Fe3NBr4 (P1) / r2SCAN+U+rVV10 / magnetic moment per atom 0.00 μB/atom
α-LAH (#14) / DFT (r2SCAN) / magnetic moment per atom 0.00 μB/atom
tetragonal La$_{2}$MnGaO$_{6}$ (#87) / DFT (PBE) / magnetic moment per atom 0.40 μB/atom
monoclinic AgSe$_{5}$ (#5) / DFT (r2SCAN) / magnetic moment per atom 0.00 μB/atom
monoclinic Na$_{2}$Mn$_{3}$(AsO$_{4}$)$_{3}$ (#15) / r2SCAN+U (remark: the magnetic order is undecided) / magnetic moment per atom 0.70 μB/atom
tetragonal Li$_{8}$CeC (#139) / DFT (r2SCAN) / magnetic moment per atom 0.00 μB/atom
triclinic K$_{8}$Ge$_{3}$V$_{13}$O$_{40}$ (#1) / r2SCAN+U (remark: the magnetic order is undecided) / magnetic moment per atom 0.05 μB/atom
monoclinic Sc$_{3}$MgFe$_{2}$Si$_{4}$ (#8) / DFT (r2SCAN) / magnetic moment per atom 0.02 μB/atom
rhombohedral nickel(III) fluoride (#148) / r2SCAN+U / magnetic moment per atom 0.25 μB/atom
Cs2NaP7 (P1) / HSEsol / magnetic moment per atom 0.00 μB/atom
KOH (Cmc21) / r2SCAN+rVV10 / magnetic moment per atom 0.00 μB/atom
triclinic Na$_{2}$Zn(C$_{2}$O$_{4}$)$_{2}$ (#2) / hybrid DFT (HSE06) / magnetic moment per atom 0.00 μB/atom
trigonal TlLuOS (#164) / r2SCAN+rVV10 / magnetic moment per atom 0.00 μB/atom
tetragonal CaPd$_{2}$AuBi (#129) / DFT (r2SCAN) / magnetic moment per atom 0.00 μB/atom
monoclinic ScZrAu$_{2}$ (#6) / DFT (r2SCAN) / magnetic moment per atom 0.00 μB/atom
tetragonal Li$_{2}$Gd$_{3}$Mg$_{13}$Ru$_{2}$ (#123) / DFT (r2SCAN) (remark: the magnetic order is undecided) / magnetic moment per atom 1.07 μB/atom
tetragonal LiNi$_{2}$P$_{2}$ (#139) / DFT (r2SCAN) / magnetic moment per atom 0.00 μB/atom
orthorhombic NaLiMg$_{3}$Sn$_{2}$ (#46) / DFT (r2SCAN) / magnetic moment per atom 0.00 μB/atom
cubic Tl$_{2}$Mn$_{2}$O$_{7}$ (#227) / r2SCAN+U / magnetic moment per atom 0.55 μB/atom [experiment: saturation moment per atom 0.498 μB (pyrochlore)]
orthorhombic LuMg$_{2}$Rh (#63) / DFT (r2SCAN) / magnetic moment per atom 0.00 μB/atom
monoclinic MgFeGe$_{2}$O$_{6}$ (#15) / r2SCAN+U / magnetic moment per atom 0.00 μB/atom
orthorhombic ordered BeSe$_{0.6}$S$_{0.4}$ (#36) / hybrid DFT (HSE06) / magnetic moment per atom 0.00 μB/atom
monoclinic Ba$_{2}$CoPtO$_{6}$ (#5) / r2SCAN+U / magnetic moment per atom 0.00 μB/atom
GeTa2Te4 (P21/c) / DFT (r2SCAN) / magnetic moment per atom 0.00 μB/atom